Calculated properties

[r²SCAN ΔSCF on r²SCAN+rVV10 geometries] (0001)-oriented α-Al2O3 with its surface hydroxylated to 15.3 bridging OH per nm², O atom (in a molecule with no bond to the surface; bonded to C and Si; accepting an H bond from O; one of 3 alike) of intact adsorbed SiPh(OMe)3, coverage 0.73 per nm² (remark: not checked against measurements): core-level O 1s binding-energy shift (relative to O bonded to C and Si in gaseous SiPh(OMe)3) = -0.33 eV, initial-state part of the O 1s shift (relative to O bonded to C and Si in gaseous SiPh(OMe)3) = 0.55 eV, final-state (screening) part of the O 1s shift (relative to O bonded to C and Si in gaseous SiPh(OMe)3) = -0.88 eV
[DFT-r2SCAN] bixbyite diindium trioxide in #206, pair made of Sn incorporated on the In sublattice and an O interstitial, in its lowest form at each charge (remark: not checked against measurements): (−/+) CTL above the VBM = 1.24 eV, pressure coefficient of the energy separation from the VBM up to the (+1/-1) level = -4 meV/GPa, pressure coefficient of EC − ε(+1/-1) = 37 meV/GPa
[LAK on r²SCAN geometries] amorphous indium gallium zinc oxide with an atomic ratio of In:Ga:Zn = 1:4:1, O atom (bonded to 2 In, 1 Ga and 1 Zn; to 2 In and 1 Ga without the defect; 3.30 Å from the defect) at an O vacancy holding two H (charge +2; as one H on metal and a hydroxyl; the missing O was bonded to 2 Ga and 1 Zn; nearest metals Ga at 1.9 Å, Ga at 2.2 Å, Zn at 2.6 Å, Ga at 3.0 Å and Ga at 3.6 Å) (remark: such values missed their lab check; a learned potential made the glass): ¹⁷O quadrupolar coupling constant C_Q = 1.82 MHz
[r²SCAN+rVV10] bare AlN(10-10), band of the symmetric C-H stretch of CH3 bonded to N (6 modes per cell) at the reacting site after the step Hf(NMe2)4 → Hf(NMe2)3* + NMe2*, 0.9 nm² cell (remark: the product may have lower forms): harmonic freq. (intensity-weighted avg.) = 2933 1/cm, ν_anh (Morse estimate) = 2801 1/cm, harmonic freq. (deuterated, H → D) = 2110 1/cm